Computed values

Formula; Space group; Functional; Hill shear modulus [GPa]; Young's modulus (Voigt–Reuss–Hill average) [GPa]; Poisson's ratio (Hill); Polycrystalline longitudinal elastic wave velocity vl [km s⁻¹]; Polycrystalline shear wave velocity [km s⁻¹]; Debye temperature from elastic wave velocities [K]
orthorhombic Sc2ZrZnCu2Al3; Amm2; PET-OMat-S (machine-learned potential); 48.62; 124.6; 0.281; 5.716; 3.152; 405.6